formula	system	method	remark	result
AlN(10-10), with one NH2 on each top Al and one H on each top N	Al atom (in C2H8AlN2; bonded to N and C, and to 2 N of the surface) of the adsorbed product of the step N-AlEt2* + N2H4 → N-AlEt(NHNH2)* + C2H6 (earlier: AlEt3 monomer binds at N-H and loses Et as C2H6), coverage 1.08 per nm²	HSE06 ΔSCF on r²SCAN+rVV10 geometries	not checked against measurements; the product may have lower forms	Al 2p3/2 BE shift vs. Al bonded to 3 C in AlEt3(g) -1.72 eV
a-Al2O3 (7.2 F/nm²)	surface Al atom (bonded to F, H and 4 O; 1.8 Å below the adsorbate-free surface's top heavy atom) beside intact adsorbed SiHMe3, 0.90 nm⁻² coverage	r²SCAN ΔSCF on r²SCAN+rVV10 geometries	its lab check passed, but had no case like this; one small patch, and a learned potential made the glass; the surface is metastable, as it has a lower form	Al 2p3/2 binding energy shift relative to the substrate peak 0.49 eV; Al 2p3/2 XPS shift due to initial-state effects, measured from the substrate's own peak 0.55 eV; final-state relaxation term in BE(Al 2p3/2) − BE(substrate Al 2p3/2) -0.06 eV